[r²SCAN+U] tetragonal FeCsF3 (I4/mcm, #140): max. AM spin splitting = 0.05 eV, mean altermagnetic band splitting = 0.013 eV, stabilization energy of the best altermagnetic state over the best non-altermagnetic state = 7.3 meV per magnetic atom
[r²SCAN] rhombohedral BeLi2H4 (R-3, #148): calculated smallest valence-to-conduction band separation at the same k-point = 5.18 eV